Simulation summary

[DD-PBE0 on HSE06 geometries] alpha-quartz silicon dioxide, Cu on the Si site, charge -1, spin 1, about C2 symmetry, nucleus: Si with 4 O at 1.58 to 1.63 Å, 3.14 Å from the atom with the most spin, mean of 2 alike: net spin within the atom's Voronoi cell = 0.004 electrons
[DFT-HSE06] sapphire (aluminum oxide), Cu on the Al site, charge -1, spin 1/2, about C1 symmetry, nucleus: Cu with 6 O at 1.92 to 2.16 Å, part of the defect and with the most spin: net spin within the atom's Voronoi cell = 0.783 electrons, local s-channel spin population (PAW-sphere projection) = 0.007 electrons, d contribution to the site's PAW-sphere spin magnetisation = 0.783 electrons
[PBEsol on HSE06 geometries] zinc blende SiGe [F4̄3m, No. 216], vacancy on the Si sublattice complexed with C on the Si site, an ordered alloy, charge +1, spin 1/2, about Cs symmetry, nucleus: Si with 4 Ge at 2.40 to 2.41 Å, 6.12 Å from the atom with the most spin, mean of 2 alike (remark: sensitive to the k-mesh): net spin within the atom's Voronoi cell = 0.011 electrons
[r2SCAN on HSE06 geometries] disilicon dinitride oxide (Si₂N₂O) [Cmc2₁, No. 36], Ti on the Si site, charge -1, spin 1/2, about C1 symmetry, nucleus: Si with 1 O at 1.63 Å and 3 N at 1.67 to 1.74 Å, 3.01 Å from the atom with the most spin: net spin within the atom's Voronoi cell = 0.011 electrons
[r2SCAN on HSE06 geometries] monoclinic ZrO2 [P21/c], Cu on Zr's site, charge -2, spin 1/2, about C1 symmetry, nucleus: Zr with 7 O at 2.01 to 2.31 Å, 3.6 Å from the atom with the most spin: net spin within the atom's Voronoi cell = 0.004 electrons
[DFT-HSE06] diamond cubic silicon, Se-vacancy complex, charge +1, spin 1/2, about Cs symmetry, nucleus: Si with 4 Si at 2.35 to 2.36 Å, 3.83 Å from the atom with the most spin, mean of 2 alike: net spin within the atom's Voronoi cell = 0.037 electrons, local s-channel spin population (PAW-sphere projection) = 0.003 electrons, Np↑ − Np↓ in the atom's PAW sphere = 0.014 electrons, d contribution to the site's PAW-sphere spin magnetisation = 0.001 electrons
[r2SCAN on HSE06 geometries] 4H-silicon carbide [P6₃mc, No. 186], vacancy on the C sublattice complexed with P on the C site, 4H polytype, charge +2, spin 1/2, on the quasi-cubic site of C and the quasi-cubic site of C, about C1 symmetry, nucleus: Si with 3 C at 1.83 to 1.87 Å, with the most spin: net spin within the atom's Voronoi cell = 0.207 electrons
[DFT-HSE06] wurtzite gallium(III) nitride [P6₃mc, No. 186], nitrogen–gallium divacancy, charge +3, spin 3/2, about Cs symmetry, nucleus: Ga with 4 N at 1.94 to 1.95 Å, 3.51 Å from the atom with the most spin, mean of 2 alike (remark: a state with opposed spins is lower; the ground state is unsure): net spin within the atom's Voronoi cell = -0.002 electrons, local s-channel spin population (PAW-sphere projection) = -0.001 electrons, Np↑ − Np↓ in the atom's PAW sphere = -0.001 electrons
[PBEsol on HSE06 geometries] HfZrO4 [Pc], Ti on Hf's site, polar orthorhombic phase, Hf and Zr in alternate (001) planes, charge +1, spin 1/2, about C1 symmetry, nucleus: Hf with 7 O at 2.02 to 2.52 Å, 4.66 Å from the atom with the most spin (remark: a lower, rearranged state exists): net spin within the atom's Voronoi cell = 0.001 electrons
[r2SCAN on HSE06 geometries] beta-silicon nitride, Pt interstitial defect, charge +1, spin 1/2, about Ci symmetry, nucleus: Si with 4 N at 1.71 to 1.77 Å, 2.8 Å from the atom with the most spin, mean of 2 alike: net spin within the atom's Voronoi cell = -0.002 electrons
[DFT-HSE06] bixbyite indium(III) oxide, Ni on the In site, charge -1, spin 1, on the In site with 6 O at a mean 2.18 Å, about S6 symmetry, nucleus: Ni with 6 O at 2.15 Å, part of the defect and with the most spin: net spin within the atom's Voronoi cell = 1.762 electrons, local s-channel spin population (PAW-sphere projection) = 0.003 electrons, Np↑ − Np↓ in the atom's PAW sphere = 0.001 electrons, d contribution to the site's PAW-sphere spin magnetisation = 1.744 electrons
[DD-PBE0 on HSE06 geometries] cubic Y2O3 [Ia-3], vacancy of Y, charge 0, spin 1/2, on the Y site with 6 O at a mean 2.28 Å, about C2 symmetry, nucleus: Y with 6 O at 2.23 to 2.35 Å, 5.02 Å from the atom with the most spin, mean of 2 alike: net spin within the atom's Voronoi cell = 0.001 electrons
[DD-PBE0 on HSE06 geometries] monoclinic hafnia, F on the O site complexed with C on the O site, charge 0, spin 1/2, on the O site with 4 Hf at a mean 2.20 Å and the O site with 3 Hf at a mean 2.08 Å, about C1 symmetry, nucleus: Hf with 5 O at 2.07 to 2.17 Å, 1 F at 2.21 Å and 1 C at 2.23 Å, 2.23 Å from the atom with the most spin (remark: this charge is never the stable one): net spin within the atom's Voronoi cell = 0.065 electrons
[DFT-HSE06] hexagonal lanthana, F on the O site, charge 0, spin 1/2, on the O site with 6 La at a mean 2.73 Å, about C3v symmetry, nucleus: F with 6 La at 2.79 to 2.84 Å and 6 O at 3.08 to 3.11 Å, part of the defect, 5.04 Å from the atom with the most spin (remark: this charge is never the stable one; the defect's images may have set the spin's place): net spin within the atom's Voronoi cell = 0.021 electrons
[r2SCAN on HSE06 geometries] cubic diamond (carbon), native C interstitial complexed with a native C interstitial, charge -1, spin 1/2, about C1 symmetry, nucleus: C with 3 C at 1.28 to 1.41 Å, part of the defect, 2.36 Å from the atom with the most spin: net spin within the atom's Voronoi cell = -0.005 electrons
[DFT-HSE06] anatase titania, Fe on the Ti site, charge 0, spin 2, about D2d symmetry, nucleus: Ti with 6 O at 1.89 to 2.01 Å, 3.78 Å from the atom with the most spin, mean of 4 alike: net spin within the atom's Voronoi cell = 0.014 electrons, local s-channel spin population (PAW-sphere projection) = 0.001 electrons, Np↑ − Np↓ in the atom's PAW sphere = 0.001 electrons, d contribution to the site's PAW-sphere spin magnetisation = 0.015 electrons
[DFT-HSE06] InGaZnO4 [P2/m], Au on Ga's site, Ga and Zn ordered in rows, charge +1, spin 1/2, about Cs symmetry, nucleus: Au with 5 O at 1.98 to 2.24 Å, part of the defect, 2.24 Å from the atom with the most spin: net spin within the atom's Voronoi cell = 0.240 electrons, Np↑ − Np↓ in the atom's PAW sphere = 0.011 electrons, d contribution to the site's PAW-sphere spin magnetisation = 0.208 electrons